First-principles data

With r2SCAN, we obtain for Hg2PdZn2 (R-3m, No. 166) (remark: doubtful: two programs disagree under PBEsol) a real part of the complex refractive index at 193 nm of 0.640 and an extinction coefficient k at 193 nm of 1.658.
With PBEsol, we obtain for GaInSe2 (P4_2/m, No. 84) a real part of the complex refractive index at 193 nm of 1.501, an extinction coefficient k at 193 nm of 1.801 and a directionally averaged long-wavelength refractive index of 2.705.
Calculations on AlAu5NiRu (Pmm2, No. 25) with PBEsol (remark: doubtful: two programs disagree under PBEsol) yield a real part of the complex refractive index at 193 nm of 1.562.
With PBEsol, we obtain for K2TiBr6 (I4/m) a real part of the complex refractive index at 193 nm of 1.825, an extinction coefficient k at 193 nm of 0.369 and a directionally averaged long-wavelength refractive index of 2.110.
With r2SCAN, we obtain for Al2MgSiZn (I4mm, No. 107) (+2% strain applied along the [110] axis) (remark: doubtful) a real part of the complex refractive index at 193 nm of 0.364.
Calculations on PdPt3Ge8 (Pm-3m) with TM yield a real part of the complex refractive index at 193 nm of 1.318 and an extinction coefficient k at 193 nm of 2.806.
With PBEsol, we obtain for Cu3LiTe4Zr (P-43m, No. 215) a real part of the complex refractive index at 193 nm of 2.077, an extinction coefficient k at 193 nm of 2.039, a directionally averaged long-wavelength refractive index of 2.960 and a double refraction (ne − no) of 0.000.
With PBEsol, we obtain for Ta5AgIn4 (P4/mmm) (at 4 GPa) a real part of the complex refractive index at 193 nm of 1.963 and an extinction coefficient k at 193 nm of 2.623.
With r2SCAN, we obtain for In3Ga3NSb5 (Pmm2) (remark: doubtful) a real part of the complex refractive index at 193 nm of 0.813.
With r2SCAN, we obtain for AlGa4P5 (I-4m2, No. 119) (at 1.5 GPa) (remark: doubtful) a real part of the complex refractive index at 193 nm of 1.674.
Calculations on Cs2F5Pt (P4/mmm, No. 123) with mTASK yield a real part of the complex refractive index at 193 nm of 1.682 and an extinction coefficient k at 193 nm of 0.080.
Calculations on PdPtCu2O4 (P2/m) (-3% uniaxial strain along [001]) with BEEF-vdW yield a real part of the complex refractive index at 193 nm of 0.958 and an extinction coefficient k at 193 nm of 1.142.
Calculations on Au3InSb2 (Cmcm, No. 63) (+2% strain applied along the [100] axis) with PBEsol (remark: doubtful: two programs disagree under PBEsol) yield a real part of the complex refractive index at 193 nm of 0.963.
Calculations on NbWS4 (P2/m) with r2SCAN+rVV10 yield a real part of the complex refractive index at 193 nm of 2.403 and an extinction coefficient k at 193 nm of 2.161.